Computed values

compound; symmetry; case; functional; electronic DOS in a window of about ±0.2 eV centered on the Fermi energy [states/eV per atom]; mean magnitude of the group velocity on the Fermi surface [10⁵ m/s]
MoPt2-type VPt2; No. 71; +2% biaxial strain in the (001) plane, other dimensions held; WC; 0.759; 4.270